Calculated properties

| Crystal | System | Method | Remark | Result |
|---|---|---|---|---|
| Si(100)-(2×1), with one Cl on each dimer atom, then modified (Cl replaced by F: 6.8 per nm²) | recoil ejection of SiF from the surface, kick along the outward normal to the group SiF as a whole, which has 3 Si-Si bonds to the surface and whose Si lies 1.51 Å below the highest atom, 1.18 nm² cell at 0 K | r2SCAN+rVV10 on r2SCAN geometries | the same calculation in r2SCAN missed its lab check on differences between elements' cohesive energies | frozen-atom removal energy (to take neutral SiF far away with every atom frozen) 6.41 eV |
| rearranged form of amorphous Si3N4 with NH2 and NH, then modified (added HCl: 5.2 per nm²) | recoil ejection of NH4 from the surface, kick along the outward normal to the group NH4 as a whole, which has no covalent bonds to the surface and whose N lies 1.01 Å below the highest atom, 1.16 nm² cell at 0 K | RPBE on r2SCAN geometries | not checked against measurements; it's an ion on the surface but leaves neutral, so this includes moving an electron; a learned potential made the glass | frozen-atom removal energy (to take neutral NH4 far away with every atom frozen) 4.76 eV |